| crystal | symmetry | functional | second-order elastic constant C44 [GPa] | VRH Poisson's ratio | vL (polycrystal) [km/s] | vt (polycrystal) [km/s] | elastic-constant Debye temperature TD [K] |
|---|---|---|---|---|---|---|---|
| trigonal InPdSn | P3m1, No. 156 | PET-OMat-S (machine-learned potential) | 17.28 | 0.343 | 3.325 | 1.625 | 193.4 |